According to HSE, In_Si near the interface of an a-SiO2 layer on a-InGaZnO4 (model #2) (3.0 Å into the amorphous SiO2 from interface 1, at a site bonded to 4 O, Fermi level at the VBM of amorphous InGaZnO4, against tetragonal In and Si) (remark: one site in one model; a hybrid's energy for a metal is a doubtful reference; not checked against measurements) has a formation energy (q = +1) of 6.62 eV, a formation energy (q = 0) of 7.62 eV and a formation energy (q = -1) of 8.48 eV.

According to HSE, the carbon–carbon complex (C_N–C_N) in 2H-AlN (charge state +1, total spin 1/2, point group approx. Cs) (remark: this charge is never the stable one) has a total spin population on the Al atoms of 0.22 electrons, a total spin population on the C atoms of 0.64 electrons and a total spin population on the N atoms of 0.14 electrons.

At the RPBE//rev-vdW-DF2 level, the reaction AlH2(iPr-amd)* → AlH(iPr-amd)* + H* on Al-terminated NiAl(100) (iPr-amd: N,N'-diisopropylacetamidinate) (remark: the barrier may be far too high, as the path may not begin at the reactant's lowest pose) shows a forward activation barrier from the adsorbed reactant of 0.47 eV and a TS energy vs. gas-phase reactant of -0.36 eV.

At the TASK level, interstitial carbon near the interface of nitridated SiO2 on 4H-polytype SiC(11-20) (0.9 Å into the 4H-SiC from interface 2, bonded to 1 O at charge +2, bonded to 1 N + 3 Si at charge -2) (remark: one site in one model; the same calculation in HSE06 missed its lab check) shows a disproportionation energy U_eff for 2 D^q → D^(q+1) + D^(q−1), q = 0 of 1.71 eV.

At the r2SCAN on r2SCAN+rVV10 geometries level, a surface O atom (bonded to 3 Zr, and to Zr of the adsorbate; 0.8 Å below the adsorbate-free surface's top heavy atom) beside intact adsorbed Zr(NEtMe)4 on hydroxylated monoclinic ZrO2(-111), with 4.5 bridging OH per nm² (coverage 0.75 per nm²) (remark: a bond of the surface opens) shows a ground-state Bader charge of O of -1.36 e and a final-state partial charge on O from Bader analysis, including the charge of the core hole of -0.84 e.

At the r2SCAN+rVV10 level, single Pb atom on freestanding 1T-TiS2 monolayer with two S vacancies at nearest sites on opposite faces (remark: not checked against measurements; the empty opening is metastable) shows a penetration barrier through the sheet from the landing site of 1.59 eV.

At the r²SCAN level, a Zn atom (bonded to 4 O; to 5 O without the defect; 3.02 Å from the defect) at an O vacancy holding one H (charge -1; as H on metal; the missing O was bonded to 2 Ga and 1 Zn; nearest metals Ga at 1.9 Å, Zn at 2.1 Å, Ga at 2.6 Å, Zn at 3.0 Å and Zn at 3.1 Å) in amorphous Ga-Zn mixed oxide with a molar Ga-to-Zn ratio of 1:1 (remark: such values missed their lab check; a learned potential made the glass; metals trap two of the electrons) shows a ⁶⁷Zn NMR quadrupolar coupling parameter C_Q of 35.2 MHz and an EFG asymmetry parameter η of 0.25.

At the rev-vdW-DF2 level, the dissociation of adsorbed Al(CH3)2Cl into adsorbed Al(CH3)Cl and CH3 on I-precovered, Al-terminated θ-CuAl2(001) (6.8 I/nm²) (A = 1.46 nm²) (remark: this method missed its lab check on clean surfaces' barriers; the saddle has no imaginary mode on a rigid slab; the surface itself rearranges; the layer rearranges into a higher form than its reference, and a lower one may exist; it binds differently on the clean surface) shows a transition-state energy relative to that on the clean surface, both referenced to the gas phase of 1.77 eV.

At the LAK with a full core hole on r2SCAN geometries level, an O atom (neighbours Zn at 2.04 Å (which has 4 O), Zn at 2.12 Å (5 O), In at 2.14 Å (6 O), In at 2.17 Å (5 O)) in amorphous In-Zn mixed oxide with a molar In-to-Zn ratio of 1:3 (quenched, defect-free, sample ID 5, 1 eV broadening applied, energy calibrant: measured ZnO peak) (remark: not checked against measurements; a learned potential made the glass) shows a X-ray absorption cross-section σ at O K-edge peak 1 of 2 of 1.04 Mb and a σ_peak (O K-edge, 2nd of 2 peaks) of 0.77 Mb.

According to r2SCAN+rVV10, a 6-atom Mn cluster on TiN(111) terminated by a complete F layer at the positions of the next N layer (remark: an idealized termination; this method missed its lab check; reactions weren't searched for, so a lower one may exist) has an energy of the surface-bond-breaking configuration relative to the lowest-energy intact configuration of -0.98 eV.

At the ωB97X-D3(BJ) level, gaseous WOCl4(thf) (name: tetrachlorooxo(tetrahydrofuran)tungsten) shows a widest Cl–W–O angle of 98 ° and a ∠O–W–O of 180 °.

According to PBEsol on HSE06 geometries, Cd on In's site next to Cd on In's site in zinc-blende InP (F-43m) (charge -1, spin 1/2, about C2v symmetry, nucleus: In with 4 P at 2.54 to 2.57 Å, 4.88 Å from the atom with the most spin, mean of 4 alike) (remark: probably depends on the cell's size; the isotropic part lacks core polarization) has a Fermi contact hyperfine parameter a of ¹¹⁵In of -19.8 MHz and an anisotropic ¹¹⁵In hyperfine interaction constant b (A∥ = a + 2b) of -0.62 MHz.

At the HSE level, Ca on Hf's site next to Ta on Hf's site in monoclinic HfO2 (P21/c) (charge 0, spin 1/2, about C1 symmetry, nucleus: Hf with 7 O at 2.04 to 2.26 Å, 3.98 Å from the atom with the most spin) (remark: this charge is never the stable one; the isotropic part lacks core polarization) shows a ¹⁷⁷Hf principal hyperfine coupling constant (smallest in magnitude) of 4.29 MHz, a hafnium-177 hyperfine interaction tensor eigenvalue with the middle absolute value of 4.37 MHz and a ¹⁷⁷Hf A-tensor eigenvalue of largest magnitude of 13.8 MHz.

According to HSE, Ga on Si's site next to interstitial Ni in diamond cubic Si (Fd-3m) (charge 0, spin 1/2, about Cs symmetry, nucleus: Si with 4 Si at 2.34 to 2.46 Å and 1 Ni at 2.36 Å, 2.36 Å from the atom with the most spin, mean of 2 alike) (remark: the isotropic part lacks core polarization) has a smallest-magnitude principal value of the ²⁹Si hyperfine tensor of 13.7 MHz, a ²⁹Si hyperfine parameter A_2 (principal values ordered by magnitude) of 15.4 MHz and a ²⁹Si HF tensor principal value A_ii (largest in magnitude) of 18.6 MHz.

According to LAK on r2SCAN geometries, InAs (F-43m) at 6.25% Hg occupancy of the In site (1.1×10²¹ Hg atoms per cm³) (without spin-orbit coupling, r2SCAN+rVV10 cell size and shape kept as before doping, periodically spaced neutral dopants) (remark: not checked against measurements) has a depth of the Fermi level below the VBM of 0.241 eV and an energy difference between the conduction band edge and the Fermi level (E_c − E_F) of 0.688 eV.

At the r²SCAN level, interstitial hydrogen near the interfaces of a Hf0.5Zr0.5O2/SiO2 bilayer dielectric on Si(001) (0.6 Å into the amorphous SiO2 from interface 2, the first interface of SiO2 with Hf0.5Zr0.5O2, bonded to 1 O at charge +1, bonded to 1 Hf at charge -1, Fermi level at the VBM of Si, against H2 molecules) (remark: one site in one model; the H stays a proton, with its electrons on the stack's own atoms; not checked against measurements) shows a formation energy (q = 0) of 1.06 eV.

According to r2SCAN+rVV10 with HSE06 band edges, interstitial copper (Cu_i) in zincblende CdTe (F-43m) (each chemical potential set to the energy per atom of the pure element) (remark: a lower state may be missing; not checked against measurements) has a formation energy with the Fermi level at midgap of 0.98 eV and a ground-state defect charge for E_F − E_V = E_g/2 of 1 e.

At the HSE level, N_i diffusion in cuprite (Cu2O) (path: the lowest for long-range travel, charge +1) (remark: a rival form or path lies close; the supercell may bias an open shell's anisotropy; not checked against measurements) shows a lowest principal value of the elastic dipole difference, saddle point minus orientation-averaged ground state (positive = expansive) of -6.1 eV, an intermediate principal component of the activation elastic dipole, saddle point minus orientation-averaged ground state (positive if it expands the crystal) of -4.1 eV and a largest eigenvalue of ΔP_ij = P_ij(saddle) − ⟨P_ij(ground state)⟩ averaged over orientations (positive for lattice expansion) of 1.7 eV.

According to PBE0-D3(BJ) on r2SCAN+rVV10 geometries, one triplet O2 molecule in a-ZrSiO4 (energetically preferred site in one glass model, centered 2.42 Å from the nearest atom of the unperturbed network, closest approach O–O at 2.60 Å) (remark: not checked against measurements; a learned potential made the glass; the search can miss sites where the gas takes an electron or reacts) has a solution energy E_sol (gas-phase reference, negative = bound) of 0.19 eV.

According to RPBE on rescaled r2SCAN geometries, cubic AlSc (Pm-3m) (remark: not checked against measurements) has a bulk Sharvin conductance per unit area in the [011] direction at 300 K of 0.388 ×10¹⁵ S/m².

According to rev-vdW-DF2 on r2SCAN+rVV10 geometries, the reaction Si-H + HCl → Si-Cl + H2 of one molecule with one Si-H bond in hydrogenated amorphous silicon carbonitride (SiCN:H) with 21% H (modelled as Si46N32C26H28) (at one 1.49 Å bond picked for a low transition state, with the attacked Si bonded to 1 H and 3 C, and the leaving H to 1 Si) (remark: barely checked against measurements; the glass is a bond-switching model; this glass's gap and easiest reactions may be those of defects; probably about 0.2 eV too low, to judge by coupled cluster on molecules) has a barrier height ΔE‡ relative to the infinitely separated molecule and glass of 0.70 eV and a barrier to reaction from the molecule's energetically most favourable state beside the bond of 0.89 eV.

According to GGA-PBEsol, the In solute atom at the (111) surface of cubic Co (Fm-3m) (In dopant occupying a step-edge Co lattice site, one dopant per 7.3 Å step length, non-reconstructed (332) vicinal slab, 11.3 Å terraces, close-packed B-step with a triangular microfacet) has a height h above the ideal (unrelaxed) step edge of 0.38 Å, a lateral offset from the unrelaxed step edge toward the lower terrace of 0.24 Å and a nearest In–Co separation of 2.58 Å.

At the PBEsol ΔSCF on r2SCAN+rVV10 geometries level, a Ga atom (in CH3Ga; bonded to C, and to 4 O of the surface) of the adsorbed product of the step O-H* + O-GaMe2* → (O)2GaMe* + CH4 (earlier: GaMe3 binds at O-H and loses Me as CH4) on β-phase Ga2O3 (010) facet with a hydroxyl layer of 5.8 terminally bound and 5.8 bridge-bonded OH per nm² (surface concentration Γ = 0.73 nm⁻²) (remark: its lab check passed, but had no case like this; the product may have lower forms) shows a Ga 2p3/2 core-level shift with respect to the substrate line of -0.29 eV.

According to PBEsol on r2SCAN geometries, In on W's site in amorphous Ta40W35Si25 (mean over sites) (remark: not checked against measurements; a learned potential made the glass; only 2 sites gave a value) has a substitutional defect formation energy (bulk In and bulk W reservoirs) of 1.26 eV.